When Si on W's site paired with one W vacancy in WSi2 (tungsten disilicide) (I4/mmm) is calculated with GGA-PBEsol (remark: not checked against measurements; may not be converged with the cell's size), the binding energy (positive if they attract) (W vacancy and Si on W's site) is 0.38 eV.